First-principles data

Calculations on an O atom (bonded to 2 In and 2 Zn; 3.86 Å from the defect) at interstitial H (charge +1; as a hydroxyl; nearest metals Zn at 2.3 Å, Ga at 2.4 Å, Zn at 2.4 Å, In at 2.6 Å and Zn at 2.7 Å) in a-InGaZnO4 obtained at a quenching rate of 3 K ps⁻¹ with HSE06 on r2SCAN geometries (remark: such values missed their lab check; a learned potential made the glass) yield a ¹⁷O quadrupolar coupling constant C_Q of -4.56 MHz.